{"compound": "rubidium barium plutonium oxide (Rb3BaPu2O9)", "space_group": "Cm", "method": "r²SCAN+U", "formation energy from the elements [eV/atom]": -2.46}
{"compound": "lanthanum scandium oxide (LaSc2O4)", "space_group": "Cmcm", "method": "r²SCAN", "formation energy from the elements [eV/atom]": -3.59}
{"compound": "Nd5Co19B6", "space_group": "P6/mmm", "method": "r²SCAN", "formation energy from the elements [eV/atom]": -0.17}
{"compound": "V2NiCu", "space_group": "P4/mmm", "method": "r²SCAN", "formation energy from the elements [eV/atom]": -0.04}
{"compound": "Fe-Ag-Sn compound FeAgSn4", "space_group": "I4/mcm", "method": "r²SCAN", "formation energy from the elements [eV/atom]": 0.18}
{"compound": "rubidium beryllium sulfide (Rb2Be3S4)", "space_group": "Ibam", "method": "r²SCAN", "formation energy from the elements [eV/atom]": -1.30}
{"compound": "CrIr2", "space_group": "Pnma", "method": "r²SCAN", "formation energy from the elements [eV/atom]": -0.18}
{"compound": "Ba-Ag-Al compound Ba2Ag3Al", "space_group": "Fmmm", "method": "r²SCAN", "formation energy from the elements [eV/atom]": -0.23}